Computed values

Within r²SCAN+rVV10, a neutral vacant Pt site in Pt3RhSb8 (R-3) (24-atom cell, μ_i = μ_i(pure element)) (remark: doubtful: it includes the strain energy of another functional's geometry) is found to have a ΔE_f of 3.62 eV.
Within PBEsol+DMFT, the Cr2Fe5(001) surface (I4/mmm) (9.6 Å slab) is found to have a largest long-lived d-shell local moment in the paramagnetic state of 4.099 μB and a highest instantaneous on-site magnetic moment of the d electrons of 4.235 μB.
The (110) surface of Y3Rh2In (P4/mmm) (4.8 Å film) was studied in DFT-PBEsol, where its surface energy per unit area equals 1.09 J m-2.
Within MACE-MPA-0 (machine-learned potential), ordered Zn0.5Cd0.5SnAs2 (I-4) is found to have a v_t (polycrystal) of 1.884 km/s and a Debye temperature from elastic constants of 208.0 K.
Within DFT-PBEsol, the Hf4NiSi(101) surface (P4/mcc) (4.0 Å slab) is found to have a WF of 3.93 eV.
Within vdW-DF-C09, a Bi dopant on a Cd site in ordered Mg0.25Cd0.25Zn0.5O (R3m) (1 in every 4 substituted) (remark: doubtful) is found to have a M_tot per cell of 0.139 μB and a max. atomic spin moment m_s of 0.015 μB.
Within HSE12s, the BaPd2Sb2(100) surface (P4/nmm) (7.1 Å slab) is found to have a DOS near E_F (about ±0.2 eV) of 0.556 states/eV per atom.
Al3Ir14Pt (Pm) (distant dopant pair) was studied in SG4, where its DOS near E_F (about ±0.4 eV) equals 0.870 states/eV per atom.
The (100) surface of Rh4Ni5 (I4/mmm) (3.9 Å film) was studied in DFT-r2SCAN, where its DOS near E_F (about ±0.2 eV) equals 1.008 states/eV per atom, its spin polarization near the Fermi level equals -63.69 % and its max. atomic spin moment m_s equals 1.166 μB.
Neutral antisite Ta on the Nb sublattice in NbO5Ta (P2/m) (28-atom simulation cell) was studied in DD-RSH-CAM, where its theoretical largest spacing between adjacent energy levels near the Fermi level equals 4.204 eV and its theoretical energy of the lowest unoccupied state relative to the highest occupied state equals 4.204 eV.
Ag3Pt (Pm-3m) was studied in DFT-HSE06 (remark: doubtful), where its DOS near E_F (about ±0.4 eV) equals 0.214 states/eV per atom.
CoIrTa (P63/mmc) was studied in DFT-PBEsol, where its enthalpy of formation equals -0.48 eV/atom.
the BaGeNi(100) surface (Pnma) (11.7 Å slab) was studied in r²SCAN+SOC, where its DOS near E_F (about ±0.2 eV) equals 0.746 states/eV per atom.
ordered Hg0.25Mg0.5Zn0.25Te (Pmm2) was studied in DFT-HSE06, where its electron band mass equals 0.13 m_e.
Within r²SCAN+D4, the Ag2Cu7(110) surface (Immm) (8.4 Å slab) is found to have a WF of 4.65 eV.
Neutral antisite Sn on the Mn sublattice in IrMnSnTi (F-43m) (32-atom simulation cell) was studied in DFT-PBEsol (remark: doubtful: the moment doesn't fit the electron count, so bands are partly filled on this k-mesh), where its M_tot per cell equals 0.778 μB and its max. atomic spin moment m_s equals 0.157 μB.